Computed values

r²SCAN run on Ru2As2TeSe [#2], using the Fe2As2TeSe cell parameters finished: effective mass of electrons = 0.82 m0
r²SCAN+rVV10 run on VTe2 [#187] finished: magnetic moment per atom = 0.3 μB per atom
HSE run on ScTi2NbO7 [#63], using the Lu2ScNbO7 cell parameters finished: magnetic moment per atom = 0.2 μB per atom
HSE run on RbKH2I4 [#97], +3% strain along [100], no Poisson relaxation finished: average distance from each atom to its closest neighbor = 2.382 Å, minimum first-shell coordination distance d_min of K = 3.764 Å, distance from K to its farthest first-shell neighbor = 3.899 Å
r²SCAN+SOC run on Sn6SiGe3 [Imm2], at 1 GPa finished: calculated VBM–CBM gap = 0.0 eV
LDA run on ScInAl2N4 [P3m1] finished: harmonic mean of the directional hole effective masses = 0.740 m0
mBJ run on CdSnZn2O4 [#10] finished: calculated VBM–CBM gap = 0.7 eV
r²SCAN run on Mn4Co8ZnIn3 [#221], -0.5% equibiaxial strain in (110) finished: magnetic moment per atom = 1.4 μB per atom
HSE run on Ni3Au2CuSn2 [#6] finished: electronic DOS in a window of about ±0.2 eV centered on the Fermi energy = 0.339 states/eV per atom
r²SCAN run on SrCaSn2O6 [#123] (remark: doubtful) finished: harmonic mean of the directional hole effective masses = 1.046 m0
GGA-PBEsol run on Cs4RbCuO2Se [#123] finished: atomic volume = 34 A^3/atom
mBEEF run on PtAg [#59] finished: electronic DOS in a window of about ±0.4 eV centered on the Fermi energy = 0.409 states/eV per atom